{"formula": "CaSi2 deposited on GaN (0001)", "xc": "DFT-r2SCAN", "specific interfacial energy [J/m²]": 1.25}
{"formula": "MoIr deposited on Ga2AsSb (001)", "xc": "DFT-r2SCAN", "specific interfacial energy [J/m²]": 0.99}